DFT results

rMS-RPBEl gives Ca3InO [Pm-3m] an E_form of -1.32 eV/atom. AM05 predicts that RbMgSbI6 [P312] has an E_form of -0.92 eV/atom. r2SCAN meta-GGA gives In7P4As3 [R3m] an E_form of -0.37 eV/atom. DFT (PBEsol) gives Au2Mg3 [R-3m] an E_form of -0.27 eV/atom. SevenNet-0 (machine-learned potential) predicts that WTiNb2C4 [Pmm2] has an E_form of -0.26 eV/atom. AM05 predicts that Ti2NbIr [Ama2] (remark: doubtful: it includes the strain energy of another functional's geometry) has an E_form of -0.55 eV/atom. HSE06 hybrid DFT gives ZrNi6Al [P4/mmm] (remark: doubtful: it includes the strain energy of another functional's geometry) an E_form of -0.42 eV/atom. DFT-LDA gives Li2CdIn [F-43m] an E_form of -0.36 eV/atom. HSE06 hybrid DFT gives CuSnBi [F-43m] an E_form of 0.09 eV/atom. HSE06 hybrid DFT gives BaPt2Zn3 [P6/mmm] an E_form of -0.63 eV/atom. AM05 predicts that MgScCuSn [F-43m] has an E_form of -0.28 eV/atom. mBEEF predicts that Zn4S3Se [I4/mmm] has an E_form of -0.45 eV/atom.